Calculated properties

Li4Sr4Sb3As in Pmn21, (101) surface by r2SCAN+rVV10 -> surface energy 0.76 J/m²
Mg4SnTaN6 in C2, (131) surface by r2SCAN meta-GGA -> surface energy 1.10 J/m²
SnVO4 in Cmmm by HSE06 (on a learned potential's structures, which DFT didn't relax again where its forces were small, with any size correction from that potential's own relaxations, and in HSE06's lattice) (remark: here with no correction for the supercell's size) -> migration barrier for interstitial Cu along the easiest path, by HSE06 0.36 eV
β-Ga2O3 in C2/m, (100) surface by the study of adsorption in HSE06+D4 (starting from r2SCAN's structures) -> adsorption energy of H2O by HSE06+D4 -0.65 eV, adsorption energy of NH3 by HSE06+D4 -0.88 eV, adsorption energy of H2O less that of NH3 by HSE06+D4 0.23 eV